DFT results

1. GaAs, gallium–hydrogen defect pair (Ga_As–H_i), charge 0, spin 1/2, about Cs symmetry, nucleus: As with 4 Ga at 2.44 to 2.46 Å, 4.11 Å from the atom with the most spin, mean of 2 alike: HSE06 quadrupole coupling eQVzz/h of ⁷⁵As 12.4 MHz, field-gradient asymmetry η 0.20, net spin on the atom (in its Voronoi cell) 0.039 electrons, net s spin on the atom (in its PAW sphere) 0.002 electrons, net p spin on the atom (in its PAW sphere) 0.019 electrons, net d spin on the atom (in its PAW sphere) 0.001 electrons